DFT results

compound, system, theory, remark, "integral adsorption energy per F atom relative to gaseous HF − ½ H₂, negative if exothermic [eV]"
layer of atomic F on the Al-terminated γ-TiAl(110) surface, "indices of the four-atom cell, 4.4 F atoms/nm²", BEEF-vdW on rescaled rev-vdW-DF2 geometries, the same calculation in rev-vdW-DF2 missed its lab check on pure metals, -1.66
atomic F adlayer on the Sc-terminated ScSi(010) surface, "axes c < a < b, 10.3 F atoms/nm²", BEEF-vdW on rescaled rev-vdW-DF2 geometries, the same calculation in rev-vdW-DF2 missed its lab check on pure metals, -2.02
layer of F adatoms on Al/Rh-terminated RhAl(110), 10.6 × 10¹⁴ F atoms/cm², RPBE on rescaled rev-vdW-DF2 geometries, "the same calculation in rev-vdW-DF2 missed its lab check on pure metals; the layer reconstructs the surface, and other reconstructions may be lower; metastable, as a structure with another adatom moved lies lower", -0.62